DFT results

The band of the Si-O stretch of OH bonded to Si (the lower in wavenumber of 2 such; one mode per cell) at the reacting site before the step O-H* + O-SiCl3* → (O)2SiCl2* + HCl (earlier: SiCl4 binds at O-H and loses Cl as HCl) on amorphous SiO2 with 4.1 OH per nm² (1.5 nm² cell) was studied in PBEsol (remark: not checked against measurements; one small patch, and a learned potential made the glass; rough, from few k-points), where its IR intensity per cell summed over both in-plane directions equals 420 km/mol.